First-principles data

At the r2SCAN+U level, the iron platinum oxide Fe2PtO6 in Pnnm, no. 58 shows an electric field gradient Vzz at Fe of 2.22 ×10²¹ V/m² and an asymmetry parameter of the electric field gradient at Fe of 0.08. At the r2SCAN+rVV10 level, In6ICl5 in C2/m, no. 12 shows a centre of gravity of the occupied Cl 3p states with respect to the top of the valence band of -3.73 eV. According to r2SCAN+rVV10, Ba2CeCu2Te5 in C2/m has a barium 5d density of states at the Fermi energy per eV per barium atom of 0.090, a cerium 5d density of states at the Fermi energy per eV per cerium atom of 0.12, a cerium 4f density of states at the Fermi energy per eV per cerium atom of 3.82, a copper 3d density of states at the Fermi energy per eV per copper atom of 0.39, a tellurium 5s density of states at the Fermi energy per eV per tellurium atom of 0.006 and a tellurium 5p density of states at the Fermi energy per eV per tellurium atom of 0.44. According to r²SCAN, intermetallic Sc3RhIn2Al3 in P-62m, no. 189 has a density of electronic states at εF of 0.29 per eV per atom. At the r²SCAN level, the magnesium iridium boride MgIrB in P6_222, no. 180 shows a ⟨q_Bader⟩(Mg) of 1.63 e, a ⟨q_Bader⟩(Ir) of -1.41 e and a ⟨q_Bader⟩(B) of -0.22 e. According to r²SCAN, Pb(SH)2 in Pm has a Pb 6s electron count per atom (filled states) of 1.9, a centre of gravity of the occupied Pb 6s states with respect to the top of the valence band of -6.89 eV, a Pb 6p electron count per atom (filled states) of 1.5, a H 1s electron count per atom (filled states) of 0.5, a centre of gravity of the occupied H 1s states with respect to the top of the valence band of -4.78 eV and a S 3p electron count per atom (filled states) of 4.6. At the r²SCAN level, intermetallic La3In4Al2 in C2/m, no. 12 shows a volume of 27.0 Å³/atom. At the r²SCAN level, Sr3Sc2O5Te in P4/mmm, no. 123 shows an energy offset between the first and second valence bands of 0.96 eV. At the r²SCAN level, the 121Sb Mössbauer effect in manganese antimonide Mn5Sb4 in I4/m, no. 87 shows a δIS (Sb, rel. to InSb) of -0.24 mm/s, an eQV_zz(Sb) of 3.00 mm/s, an electric field gradient Vzz at Sb of -6.85 ×10²¹ V/m² and an asymmetry parameter of the electric field gradient at Sb of 0.01. According to r²SCAN, intermetallic Sc3Mg3PdPt2 in P-62m, no. 189 has a DOS at the Fermi level (SOC included) of 0.85 per eV per atom. According to r²SCAN, the silver palladium vanadium sulfide AgPdV2S4 in P-3m1, no. 164 has a shear modulus G of 42.1 GPa, a Young's modulus of 108 GPa, a Poisson's coefficient ν of 0.28, a crystallographic density Dx of 5.54 g/cc, a hydrostatic bulk modulus of 66.7 GPa and a universal anisotropy factor AU of 3.3. According to r2SCAN+U, the cesium strontium iron fluoride CsSrFeF6 in Imma, no. 74 has a ΔE_hull of 29 meV per atom and a crystallographic density Dx of 4.04 g/cc.